First-principles data

Compound, Symmetry, Case, Functional, Remark, Theoretical band gap Eg [eV]
intermetallic ZrCu2Zn(110), "Fm-3m, No. 225", t_film = 4.3 Å, HSE, -, 0.00
Sr2HgGe (strontium mercury germanide), "Fm-3m, No. 225", "(110) surface plane, t_film = 10.9 Å", HSEsol+SOC, -, 0.25
PbSnGa2Pt2Ba2Ge2, "C2, No. 5", -, TM, -, 0.00
intermetallic ZrPt8(100), "I4/mmm, No. 139", t_film = 8.4 Å, vdW-DF3-opt1, -, 0.00
Cs2SnBrI3, Immm, "(100) surface, 5.8 Å film", HISS, -, 2.43
Pd6Zn2B (palladium zinc boride), -, "(111)-oriented slab, roughly 9 angstroms thick, using the ordered phase's crystallographic axes", HSE, -, 0.00
intermetallic Pt3Cu2In(010), "Cmmm, No. 65", t_film = 12.1 Å, HSE, -, 0.00
AsS2, "C2, No. 5", "ultrathin sheet, 3L", HSE06+D3, -, 2.90
intermetallic TiNbMo, "P3m1, No. 156", -, rVV10, -, 0.00
GaAl2PSb2, Imm2, "(100) surface, 10.5 Å film", HSE, -, 1.30
BaCdCu4O6 (barium cadmium copper oxide), "C2/m, No. 12", -, GGA-PBEsol, doubtful: it relaxed to a cell whose proportions differ from the given one's by over 8%, 0.00
WReTe4 (tungsten rhenium telluride), "P-1, No. 2", -, HSE06+D3(BJ), -, 0.00